First-principles data

Re substituting for Mo (site 2 of 2) in WMo3S8 in P-6m2 (8.33% Re) was studied in PBE+D3(BJ) (remark: doubtful), where its M_tot per cell equals 0.500 μ_B and its maximum site-projected spin moment equals 0.159 μ_B. As substituting for S (site 2 of 2) in SnSSe in P3m1 (1 in 8) was studied in PBE+D3(BJ) (remark: doubtful), where its M_tot per cell equals 0.086 μ_B and its maximum site-projected spin moment equals 0.012 μ_B. A neutral Ga vacancy (VGa) in gallium monoarsenide (54-atom cell) was studied in PBE+D3(BJ) (remark: doubtful: the moment doesn't fit the electron count, so bands are partly filled on this k-mesh), where its M_tot per cell equals 1.293 μ_B and its maximum site-projected spin moment equals 0.091 μ_B. N substituting for O (site 2 of 3) in GeSi2O6 in C2 (4.17% N) was studied in DFT (PBEsol), where its M_tot per cell equals 1 μ_B. Within r2SCAN meta-GGA, Cl at the O position (ClO) (next to 1 Fe and 2 Sb) in ferric antimonate in No. 65 (1 in 16) (remark: doubtful) is found to have a M_tot per cell of 0.079 μ_B and a maximum site-projected spin moment of 3.880 μ_B. A neutral interstitial H atom (H_i) in yttrium sesquioxide in No. 167 (30-atom cell) was studied in DFT-LDA, where its M_tot per cell equals 1 μ_B and its maximum site-projected spin moment equals 0.355 μ_B. Within DFT (PBE), C at the N position (CN) (site 2 of 4) in ordered In0.75Ga0.25N in No. 156 (25% C) (remark: doubtful) is found to have a M_tot per cell of 0.250 μ_B and a maximum site-projected spin moment of 0.159 μ_B. W at the Hf position (WHf) in B2 HfCo in No. 221 (1 in 16) was studied in DFT (PBEsol) (remark: not the ground state; doubtful), where its M_tot per cell equals 10.24 μ_B. S at the Br position (SBr) in Tl3ClBr2 in No. 187 (1 in 8) was studied in RPBE (remark: doubtful: the moment doesn't fit the electron count, so bands are partly filled on this k-mesh), where its M_tot per cell equals 0.662 μ_B and its maximum site-projected spin moment equals 0.253 μ_B. Within DFT (PBE), a neutral Y vacancy (VY) in sodium yttrium sulfide in No. 166 (28-atom cell) (remark: doubtful: the moment doesn't fit the electron count, so bands are partly filled on this k-mesh) is found to have a M_tot per cell of 2.809 μ_B and a maximum site-projected spin moment of 0.196 μ_B. Within vdW-DF-cx, a neutral O vacancy (VO) (site 2 of 2) in NiSnO2Cl2 in No. 25 (24-atom cell) is found to have a M_tot per cell of 8 μ_B and a maximum site-projected spin moment of 1.520 μ_B. Within LAK, Sb at the Cd position (SbCd) in a sheet of cadmium dichloride (25% Sb) is found to have a M_tot per cell of 1 μ_B and a maximum site-projected spin moment of 0.375 μ_B. A neutral Mg vacancy in rock-salt MgS in Fm-3m (54-atom cell) was studied in PBE+D3(BJ) (remark: doubtful), where its M_tot per cell equals 0.026 μ_B. A neutral Hf vacancy (site 1 of 2) in Hf3ZrO8 in Pmm2 (24-atom cell) was studied in DFT (PBEsol), where its M_tot per cell equals 4 μ_B and its maximum site-projected spin moment equals 0.687 μ_B. Within DFT (PBE), Te substituting for As (next to 3 Al and 1 Ga) in Ga2Al2PAs3 in P3m1 (16.7% Te) (remark: doubtful: the moment doesn't fit the electron count, so bands are partly filled on this k-mesh) is found to have a M_tot per cell of 0.647 μ_B and a maximum site-projected spin moment of 0.146 μ_B. Within r2SCAN meta-GGA, a neutral interstitial Cu atom (Cu_i) in MoSi3C4 in No. 156 (32-atom cell) is found to have a M_tot per cell of 0.000 μ_B and a maximum site-projected spin moment of 0.000 μ_B. V substituting for Zn in Cd2ZnTe3 in I-4m2 (1 in 5) was studied in DFT (PBEsol), where its M_tot per cell equals 2.928 μ_B and its maximum site-projected spin moment equals 2.442 μ_B. Within DFT (PBEsol), a neutral N vacancy (site 8 of 8) in SiGe5N8 in Pm (28-atom cell) (remark: doubtful) is found to have a M_tot per cell of 0.279 μ_B and a maximum site-projected spin moment of 0.073 μ_B. Within DFT-LDA, Ag substituting for Si in GeSiO4 in P21/c (1 in 6) is found to have a M_tot per cell of 1 μ_B and a maximum site-projected spin moment of 0.341 μ_B. Within DFT (PBE), Sn substituting for Al in Li2VAlO4 in P2/m (1 in 4) is found to have a M_tot per cell of 9 μ_B and a maximum site-projected spin moment of 1.998 μ_B. Sn at the Sb position (SnSb) (site 4 of 4) in a sheet of Sb4SSeTe4 (1 in 8) was studied in DFT-LDA (remark: doubtful), where its M_tot per cell equals 0.417 μ_B and its maximum site-projected spin moment equals 0.046 μ_B. A neutral Zr vacancy (VZr) (site 2 of 2) in Zr2SiGeO8 in No. 82 (24-atom cell) was studied in r2SCAN+rVV10, where its M_tot per cell equals 4 μ_B and its maximum site-projected spin moment equals 0.680 μ_B. Sr substituting for La in hexagonal La2O3 in P-3m1 (16.7% Sr) was studied in r2SCAN+D4 (remark: doubtful), where its M_tot per cell equals 0.001 μ_B and its maximum site-projected spin moment equals 0.000 μ_B. Within vdW-DF-C09, In at the Mo position (InMo) (site 3 of 3) in WMo3S4Te4 in No. 6 (1 in 6) (remark: doubtful) is found to have a M_tot per cell of 0.001 μ_B and a maximum site-projected spin moment of 0.001 μ_B. Within r2SCAN meta-GGA, Sb at the S position (SbS) in β-disodium disulfide (under +1% of biaxial strain in the (0001) plane, 1 in 16) is found to have a M_tot per cell of 1 μ_B and a maximum site-projected spin moment of 0.264 μ_B. A neutral P vacancy (VP) in ordered AlP0.5As0.5 in No. 160 (under -1% of biaxial strain in the (0001) plane ({111} on the underlying cubic axes), 28-atom cell) was studied in DFT (PBE), where its M_tot per cell equals 1 μ_B and its maximum site-projected spin moment equals 0.055 μ_B. Within HSE06+D3(BJ), a neutral interstitial H atom (H_i) in ordered AlAs0.875Sb0.125 in No. 6 (32-atom cell) (remark: doubtful) is found to have a M_tot per cell of 0.000 μ_B and a maximum site-projected spin moment of 0.000 μ_B. A neutral Ga vacancy (next to 1 Ga and 3 Se) in InGa3Se3S in P3m1 (32-atom cell) was studied in PBE+D3(BJ) (remark: doubtful), where its M_tot per cell equals 0.333 μ_B and its maximum site-projected spin moment equals 0.059 μ_B. Within PBE+D3(BJ), Se at the Br position (SeBr) in CdI2-type magnesium dibromide in No. 164 (under -0.5% of biaxial strain in the (0001) plane, 1 in 18) is found to have a M_tot per cell of 0.999 μ_B and a maximum site-projected spin moment of 0.452 μ_B. C at the P position (CP) (next to 1 Mg and 3 Sn) in MgSnP2 in No. 156 (1 in 18) was studied in HSE06+D3(BJ), where its M_tot per cell equals 2.988 μ_B and its maximum site-projected spin moment equals 0.114 μ_B. A neutral P vacancy (site 2 of 3) in Ga3AlP3As in R3m (32-atom cell) was studied in revPBE (remark: doubtful), where its M_tot per cell equals 0.120 μ_B and its maximum site-projected spin moment equals 0.009 μ_B. Within DFT-LDA, N at the O position (NO) in α-quartz silicon(IV) oxide in No. 154 (16.7% N) is found to have a M_tot per cell of 1 μ_B and a maximum site-projected spin moment of 0.283 μ_B.